Simulation summary

formula & symmetry & case & method & remark & surface formation energy [J/m²] \\
\hline
tetragonal LaMoO$_4$ & I4$_1$/a & (123)-oriented surface & r²SCAN & - & 0.95 \\
orthorhombic Li$_2$CdCl$_4$ & Imma & (010)-oriented surface & r²SCAN & - & 0.29 \\
tetragonal Mn$_7$Pt$_9$ & I4/mmm & (100)-oriented surface & r²SCAN & - & 2.07 \\
monoclinic NaInSi$_2$O$_6$ & C2/c & (11$\bar{1}$)-oriented surface & r2SCAN+rVV10 & - & 1.11 \\
Cu7Zn9 & Pm-3m & (110) surface & LDA & - & 1.45 \\
orthorhombic Fe$_2$O(SO$_4$)$_2$ & Cmce & (021)-oriented surface & r2SCAN+U & - & 0.66 \\
trigonal ErAgTe$_2$ & P3m1 & (01$\bar{1}$3)-oriented surface & r2SCAN+rVV10 & perhaps lowered by a distortion & 0.47 \\
Ge2AsTe6 & C2/c & (13-1) surface & r2SCAN+rVV10 & - & 0.30 \\